Relaxed structures from a DFT study of the aqueous cleavage of the Si-N bond of Si(CH3)(OH)2-NHSiH3 (a cluster model of SiCN) by HF with H3O⁺; 3 further explicit waters, its parts already together

They can include metastable forms and fragments. Learned potentials proposed many of the starting structures.

The reactants' complex (1 C, 1 F, 19 H, 1 N, 6 O and 2 Si atoms, charge +1, singlet), relaxed in B3LYP-D4 in a continuum of water:
30
pbc="F F F"
C -1.085 3.041 -1.616
Si -0.325 1.655 -0.693
O -0.637 1.717 0.897
O 1.235 1.441 -1.083
N -1.198 0.11 -1.257
Si -2.849 -0.253 -0.54
F 0.045 -2.306 -0.661
O 2.721 0.053 0.678
O -0.443 -2.36 2.036
O 2.394 -2.179 -0.68
O 0.704 0.032 2.471
H -0.62 3.993 -1.316
H -0.935 2.908 -2.7
H -2.165 3.103 -1.418
H -0.172 1.107 1.537
H 1.848 0.958 -0.468
H -1.266 0.132 -2.286
H -2.6 -0.714 0.835
H -3.438 -1.302 -1.392
H -3.612 1.007 -0.592
H 1.156 -2.256 -0.701
H 3.582 0.368 0.994
H 2.108 0.042 1.459
H -0.6 -0.729 -1.063
H 0.035 -3.112 2.417
H -0.306 -2.433 1.067
H 2.729 -2.048 -1.583
H 2.622 -1.345 -0.167
H 0.284 -0.87 2.41
H 0.788 0.237 3.414
